DFT results

surface decomposition of CH3* to CH2* + H* on the Si termination of NiSi2(111) / harmonic transition-state theory on rev-vdW-DF2 (remark: this method missed its lab check on barriers) / log10 of the forward rate constant in s⁻¹ (200 °C): -6.0 / log10 of the forward rate constant in s⁻¹ (300 °C): -2.8 / log10 of the forward rate constant in s⁻¹ (400 °C): -0.5 / log10 of the backward rate constant in s⁻¹ (300 °C, per site at unit coverages): 5.9
TaBr5 + AlI2 → TaBr4 + AlBrI2 reaction with all species adsorbed on Al-terminated Al3Ta(110) / harmonic transition-state theory on r2SCAN+rVV10//rev-vdW-DF2 (remark: the same calculation in rev-vdW-DF2 missed its lab check on barriers; close to its periodic image, so may depend on the cell's size) / log10 of the forward rate constant in s⁻¹ (200 °C, per site at unit coverages): 10.7 / log10 of the forward rate constant in s⁻¹ (300 °C, per site at unit coverages): 11.0 / log10 of the forward rate constant in s⁻¹ (400 °C, per site at unit coverages): 11.2 / log10 of the backward rate constant in s⁻¹ (300 °C, per site at unit coverages): -1.0
the second intermediate in the aqueous cleavage of the Si-N bond of Si(NH2)3-N(CH3)2 (a cluster model of SiCN) by F⁻, 3 further explicit waters, etchant at 1 mol/L, associative path; at this point: adduct / B3LYP-D4/C-PCM / Si-N distance (bond to the leaving group): 2.065 Å / Si-F distance (new bond): 1.738 Å / angle between the new bond and the bond to the leaving group: 177 degrees
electron-impact ion-pair formation from gas-phase Ir(NO) giving NO⁺ + Ir⁻ / B2GP-PLYP-D3(BJ)//ωB97X-D3(BJ) (remark: not checked against measurements; includes a large, rough spin-orbit shift) / thermochemical threshold energy at 0 K: 11.24 eV
amorphous SiBCN with 8% H (modelled as Si28B24N54C8H10), reaction B-N + H2O → B-OH + H-N of one molecule with one B-N bond, at one 1.49 Å bond picked as typical, with the attacked B bonded to 2 N and 1 C, and the leaving N to 1 B and 2 Si at angles of 104° and 129° to the bond / PBE0-D3(BJ) on r2SCAN+rVV10 geometries (remark: not checked against measurements; the glass is a bond-switching model; this glass's gap and easiest reactions may be those of defects) / energy of the molecule beside the bond before it reacts (relative to the free gas and the empty glass): -0.69 eV
Ni5Al3 [Cmmm], nickel-on-aluminum antisite, site multiplicity 2, site symmetry mmm, a < b / r2SCAN + dilute-defect thermodynamics (remark: not checked against measurements) / effective (Arrhenius) formation energy at 300 °C (stoichiometric crystal): 0.43 eV / effective (Arrhenius) formation energy at 300 °C (0.2 at.% excess Al): 0.86 eV / effective (Arrhenius) formation energy at 300 °C (0.2 at.% excess Ni): 0.00 eV
wurtzite GaN, nickel interstitial defect, charge +1, spin 1/2, about Cs symmetry, nucleus: Ga with 4 N at 1.93 to 1.95 Å, 3.84 Å from the atom with the most spin / hybrid DFT (HSE06) (remark: the isotropic part lacks core polarization) / isotropic ⁶⁹Ga hyperfine coupling a: -13.0 MHz / axial ⁶⁹Ga hyperfine coupling b (A∥ = a + 2b): -0.46 MHz
substitutional Al on the Si site at the CSL interface of B20-type CoSi(001) against O-terminated α-quartz SiO2(0001), 1.54 nm² of interface per solute atom, surface cell ratio 8:7, relative rotation 0°, residual SiO2 strain 2.9% / 1.8% / RPBE (remark: not checked against measurements; an idealized interface, with no sites tried inside the SiO2; the partner has distorted; the host has moments that may be an artifact; the interface was relaxed in a higher electronic state) / segregation energy from a substitutional site in bulk CoSi (negative if bound) (most stable site): -0.90 eV
gas-phase DI channel e⁻ + OAc → 2e⁻ + CH3CO⁺ + O, parent molecule: the neutral radical of the acetato ligand / r2SCAN-D4//ωB97X-D3(BJ) (remark: not checked against measurements) / thermochemical threshold energy at 0 K: 11.78 eV
HfZrO4 [Pc], Al on Hf's site, polar orthorhombic phase, Hf and Zr in alternate (001) planes, charge +1, spin 1, about C1 symmetry, nucleus: O with 1 Al at 1.88 Å and 2 Zr at 2.06 to 2.22 Å, 2.61 Å from the atom with the most spin / r2SCAN on HSE06 geometries (remark: a lower, rearranged state exists; in a test radical the isotropic part was over 25% off the all-electron value) / isotropic ¹⁷O hyperfine coupling a: -7.33 MHz / axial ¹⁷O hyperfine coupling b (A∥ = a + 2b): -6.01 MHz
t-ZrO2:Sr (P42/nmc) with 3.12% Sr on the cation sublattice and 1.56% charge-compensating V_O on the O sublattice, ε_xx = ε_yy = -2% referred to the polar phase's (001) plane, this phase's own lowest-energy orientation, one SQS realization, Zr31SrO63 / DFT (LDA) (remark: the same calculation in r2SCAN+rVV10 missed its lab check) / mean static permittivity (at fixed strain): 38.8 / static permittivity normal to the film (at fixed strain, with its fourfold axis along the film's normal): 22.0 / lowest principal static permittivity (at fixed strain): 22.0 / middle principal static permittivity (at fixed strain): 42.8 / highest principal static permittivity (at fixed strain): 51.6
amorphous In2O3, In atom (bonded to 5 O; to 6 O without the defect; 3.03 Å from the defect) at an O vacancy (charge +2; the missing O was bonded to 4 In; nearest metals In at 1.9 Å, In at 2.3 Å, In at 2.6 Å, In at 2.8 Å and In at 3.0 Å) / HSE06 on r2SCAN geometries (remark: such values missed their lab check, which had only other elements; a learned potential made the glass) / quadrupole coupling C_Q of ¹¹⁵In: 199 MHz
wurtzite AlN [P63mc], S migration by the vacancy mechanism, path: the lowest for long-range travel within one plane, on N's site, paired with a vacancy of N, charge +2 / DD-r2SCAN (remark: the pair may not be bound; not checked against measurements) / migration barrier: 4.91 eV
two-atom system of uncharged Nb and In in free space, head-on impact, CM-frame energies, lowest electronic state obtained / scalar-relativistic MP2 (remark: not checked against measurements) / distance of closest approach (at 1 eV): 2.100 Å / distance of closest approach (at 30 eV): 1.502 Å / distance of closest approach (at 100 eV): 1.197 Å / distance of closest approach (at 300 eV): 0.936 Å / distance of closest approach (at 1000 eV): 0.698 Å / distance of closest approach (at 3000 eV): 0.4945 Å
SiH(NMe2)3 adsorbed on bare Ti(0001), not dissociated, surface concentration 0.84E14 cm-2 / r2SCAN+rVV10 (remark: the slab's magnetism is unchecked; the slab's magnetism is probably much exaggerated; at best metastable, as a reacted form is lower in r2SCAN+rVV10) / deformation energy of the surface: 0.46 eV / deformation energy of the adsorbate: 0.90 eV / interaction energy of the deformed adsorbate and surface: -2.47 eV / nonlocal dispersion term of the adsorption energy: -0.75 eV
amorphous InGaZnO4 quenched at 3 K/ps, In atom (neighbours O at 2.13, 2.14, 2.21, 2.23 and 2.30 Å; nearest metal Zn at 2.90 Å; 2.03 Å from the defect) with the most spin in its sphere at an O vacancy (charge +1; the missing O was bonded to 2 In, 1 Ga and 1 Zn; nearest metals Zn at 1.8 Å, In at 2.0 Å, Ga at 2.1 Å, In at 3.1 Å and Ga at 3.6 Å) / DFT (r2SCAN) (remark: a learned potential made the glass; it may ionize in a larger cell; this form is never the stable one in HSE06) / net s spin on the atom (in its PAW sphere): 0.079 electrons / net p spin on the atom (in its PAW sphere): 0.064 electrons / net d spin on the atom (in its PAW sphere): 0.009 electrons
ISF on (111) in a chemically disordered fcc Cu0.5Au0.5 alloy, unsegregated / DFT (r2SCAN) (remark: this method missed its lab check) / fault energy: 47.9 mJ/m²
RuF5(a) + AlH3(a) → AlH3F(a) + RuF4(a) on a Ru(0001) surface / r2SCAN+rVV10//rev-vdW-DF2 (remark: the same calculation in rev-vdW-DF2 missed its lab check) / activation barrier from the separately adsorbed reactants: 0.28 eV
a-In–Ga–Zn–O with cation ratio In:Ga:Zn = 2:1:2, O atom (bonded to 3 In; 3.40 Å from the defect) at an O vacancy (charge +2; the missing O was bonded to 2 In, 1 Ga and 1 Zn; nearest metals Zn at 2.0 Å, Ga at 2.4 Å, In at 2.4 Å, In at 2.4 Å and Zn at 3.2 Å) / DFT (r2SCAN) (remark: not checked against measurements; a learned potential made the glass; includes a lasting rearrangement of the glass; without the cell's charged background, about 0.2 eV higher per unit of positive charge; with the core hole its sign may differ) / initial-state O 1s binding-energy shift (relative to its element's mean in the defect-free film): -0.16 eV / initial-state O 1s binding-energy shift (relative to the same atom without the defect): 0.22 eV
gas-phase reaction Ru(C6H6)(dmbd) → Ru(C6H6) + dmbd, dmbd: 2,3-dimethylbutadiene / a collision-limit estimate on PBE0-D3(BJ) (remark: not checked against measurements) / log10 of an upper bound on the high-pressure rate constant in s⁻¹ (200 °C): -18.3 / log10 of an upper bound on the high-pressure rate constant in s⁻¹ (300 °C): -11.7 / log10 of an upper bound on the high-pressure rate constant in s⁻¹ (400 °C): -7.0
H-saturated Si(100)-(2×1) dimer surface, one H per dimer atom, reaction Si-H* + SiH2I2 → Si-SiH2I* + HI (ligand exchange on a hydrogen-ended surface), A = 1.18 nm² per surface cell / transition-state theory on rev-vdW-DF2//r2SCAN+rVV10 (remark: not checked against measurements) / log10 of the rate constant of crossing the barrier in s⁻¹ (from the adsorbed state, 300 °C): 0.6 / log10 of the rate constant of crossing the barrier in s⁻¹ (from the adsorbed state, 400 °C): 2.5
GaN in the NaCl (B1) structure containing 4.17% ytterbium on the metal sites, stress-free, Ga46Yb2N48 SQS supercell, one configuration / DFT (r2SCAN) (remark: the same calculation in r2SCAN+rVV10 missed its lab check) / energy relative to the wurtzite phase: 873.6 meV per formula unit
two-atom system of uncharged I and Xe in free space, head-on impact, CM-frame energies, lowest electronic state obtained / scalar-relativistic Hartree-Fock (remark: not checked against measurements) / distance of closest approach (at 1 eV): 2.893 Å / distance of closest approach (at 3 eV): 2.509 Å / distance of closest approach (at 10 eV): 2.104 Å / distance of closest approach (at 30 eV): 1.733 Å / distance of closest approach (at 100 eV): 1.355 Å / distance of closest approach (at 300 eV): 1.042 Å
gaseous OsF2, name: osmium difluoride / binary-encounter-Bethe (BEB) theory on Hartree-Fock orbitals with an ωB97M-V threshold (remark: not checked against measurements; Hartree-Fock's electronic state may differ from DFT's) / peak total electron-impact ionization cross section: 6.71 Å² / electron energy at the peak of the ionization cross section: 100 eV
α-Al2O3, V_O-mediated C_O diffusion, path: the lowest for long-range travel, charge 0 / DFT (r2SCAN) (remark: a rival form or path lies close; not checked against measurements) / migration volume (positive if pressure raises the barrier): 4.1 Å³ / slope of the migration barrier with tensile biaxial strain in the (001) plane: -393 meV/% / slope of the migration barrier with tensile strain under uniaxial stress along [100] (minimum over orientations): -247 meV/% / slope of the migration barrier with tensile strain under uniaxial stress along [100] (maximum over orientations): -1 meV/%
the Σ27 (552)[1-10] symmetric tilt grain boundary in bcc Mo / DFT (r2SCAN) / shortest Mo-Mo distance: 2.42 Å
Sn-substitutional Mg in freestanding ML 1T-SnSe2 / rev-vdW-DF2 (remark: a further charge may be stable) / most stable charge with Fermi level in mid gap: 0.00 e
surface-hydroxylated m-HfO2(-111), θ(terminal OH) = 2.3 nm⁻², θ(bridging OH) = 2.3 nm⁻², etch step HCl(g) → Cl (on 1 Hf) + H (on 1 O) (HCl splitting its H-Cl bond, starting over Hf and O), surface area of 1.31 nm² per cell / r2SCAN+rVV10 (remark: not checked against measurements; no saddle was found; the barrier from the intact adsorbed state is unknown) / activation barrier (from the start of the path): 0.00 eV
non-crystalline HfF4, reaction Hf* + 4 F* + 2 HI(g) → Hf vacancy + HfF2I2(g) + 2 HF(g) at a top Hf atom (originally bonded to 6 F), surface area of 1.39 nm² per cell / rev-vdW-DF2//r2SCAN+rVV10 (remark: r2SCAN+rVV10 missed its lab check on which materials etch; one site of one small amorphous model) / overall reaction energy per atom removed: 2.95 eV
gas-phase dissociative ionization e⁻ + Mo(MeCp)(CO)2 → Mo(CO)2 + MeCp⁺ + 2 e⁻ / ωB97M-V//ωB97X-D3(BJ) (remark: not checked against measurements; a ground state's spin is unsure) / thermochemical threshold energy at 0 K: 12.45 eV
gas-phase dissociation GaMe3(CO)⁺ → GaMe3 + CO⁺ / ωB97M-V//ωB97X-D3(BJ) (remark: not checked against measurements) / dissociation energy at 0 K: 6.00 eV
Al(C2H5)3 adsorbed on the C2H5-precovered Al-terminated θ-CuAl2(001) surface (6.2 C2H5/nm²), in-plane cell area 1.46 nm² / RPBE//rev-vdW-DF2 (remark: a rough estimate, and no saddle; the path's top lies elsewhere) / energy to press the molecule through the layer, relative to the gas: 3.51 eV